clean (100)-oriented TiN surface, Cl atom (bonded to Ti of the surface) of reacted SiMeCl3 (split into CH3Cl2Si (on Ti) and Cl (on Ti)), surface coverage 0.86 nm⁻² by RPBE ΔSCF on r2SCAN+rVV10 geometries (remark: its lab check passed, but had no case like this; other products may be lower) -> EB(Cl 2p3/2) (EF = 0, calibrated to one experimental line) 198.04 eV